Computed values

formula	theory	E_form [eV per atom]
L11 CuNi	DFT-PBEsol	0.02